First-principles data

CaCu<sub>2</sub>Si (10-10) surface [R-3m], 3.5 Å film by HSE06 (remark: doubtful: it includes the strain energy of another functional's geometry) -> surface energy 1.19 J/m2
La<sub>2</sub>RuIr<sub>3</sub> [P6<sub>3</sub>/mmc] by PBEsol -> elastic tensor component C<sub>33</sub> 279.9 GPa, elastic tensor component C<sub>44</sub> 44.95 GPa, Poisson's ratio (Voigt–Reuss–Hill average) 0.347, speed of sound (longitudinal, polycrystalline) 4.348 km/s, transverse sound velocity v<sub>t</sub> of the polycrystalline aggregate 2.107 km/s, elastic-constant Debye temperature T<sub>D</sub> 266.6 K
Ti<sub>3</sub>Zn<sub>2</sub>O [P4<sub>1</sub>32], substitutional Al on the Zn site, 1 in 8 by vdW-DF2 (remark: doubtful: it includes the strain energy of another functional's geometry) -> substitution energy E<sub>sub</sub> -0.73 eV
Cu<sub>2</sub>CdGeSTe<sub>3</sub> [Cm] by PBEsol (remark: without LO-TO splitting) -> highest Γ-point phonon frequency 310 cm^-1
Ta<sub>2</sub>Ti<sub>3</sub>WRu<sub>6</sub> [Immm] by HSE06 -> theoretical bandgap energy 0.00 eV
Mg<sub>14</sub>ZrAl [Amm2], substitutional Au on the Mg site (site 5 of 7), 1 in 28 by r²SCAN+rVV10 -> N(E) within ~0.4 eV of E<sub>F</sub> 0.420 states/eV per atom
Ga<sub>4</sub>Al<sub>3</sub>N<sub>5</sub>P<sub>2</sub> [Cm], substitutional Ge on the Ga site (site 3 of 4), 1 in 8 by HSE06 -> theoretical HOMO-LUMO energy gap ΔE<sub>HL</sub> 0.000 eV
Ni<sub>2</sub>Sn<sub>3</sub>, (0001)-oriented film, about 12 Å thick, with Ge for the outermost Sn by HSE06 -> E<sub>vac</sub> − E<sub>F</sub> 4.57 eV
Fr2Pd3Te4 [Fmmm], Cs substituting for Fr, 1 in 8 by BEEF-vdW (remark: doubtful: it includes the strain energy of another functional's geometry) -> substitution energy E<sub>sub</sub> -0.14 eV
ordered Hf<sub>0.5</sub>Zr<sub>0.5</sub>S<sub>0.5</sub>Se<sub>1.5</sub> [Cm], 2D sheet, 1 layer by LDA (remark: doubtful: it includes the strain energy of another functional's geometry) -> ΔE<sub>f</sub> -1.37 eV per atom
ScNbCo<sub>2</sub> (110) surface [P4/mmm], 6.4 Å film by PBEsol -> net magnetic moment μ 0.08 μB per atom
ordered Sc<sub>0.2</sub>In<sub>0.6</sub>Ga<sub>0.2</sub>N (100) surface [Imm2], 3.4 Å film by r²SCAN (remark: doubtful: the cells may differ in a second way, such as a distortion that only some of them made, so their differences needn't come from the stated change) -> surface energy 1.12 J/m2